formula & case & functional & remark & E_B(Ru 3d5/2) − E_B(substrate Ru 3d5/2) [eV] \\
\hline
bare RuAl(110) & surface Ru atom (bonded to H, 6 Al and 4 Ru, and to C of the adsorbate; 0.1 Å above the adsorbate-free surface's top heavy atom; one of 2 alike) beside intact adsorbed NiCp2, coverage 1.00 per nm² & RPBE ΔSCF on r2SCAN+rVV10 geometries & its lab check passed, but had no case like this; partly dissociated, with a bond stretched by over 18% & 0.09 \\